Calculated properties

Q: What does r2SCAN+rVV10 give for PbZrO3(001) (Pbam) deposited on Sr3As4(110) (Fdd2)?
A: The work of interfacial separation is 1.07 J/m², the minimum interfacial distance is 2.47 angstrom and the interface dipole potential step ΔV is -0.413 eV.

Task: estimate the r2SCAN+rVV10 result for Sr4As2O(001) (I4/mmm) deposited on Ge(111) (Fd-3m).
Answer: work of interfacial separation 1.04 J/m², minimum interfacial distance 2.67 angstrom and interface dipole potential step ΔV -1.96 eV

Task: estimate the r2SCAN+rVV10 result for Al(111) (Fm-3m) deposited on Ti3O(0001) (P-31c).
Answer: work of interfacial separation 3.66 J/m², minimum interfacial distance 2.61 angstrom and contact potential across the interface -0.531 eV

Task: estimate the r2SCAN+rVV10 result for BaCu2Se2(001) (Pnma) deposited on HgCdTe2(112) (P-4m2) [zincblende (110)].
Answer: work of interfacial separation 0.592 J/m², minimum interfacial distance 2.49 angstrom and interface dipole potential step ΔV 0.956 eV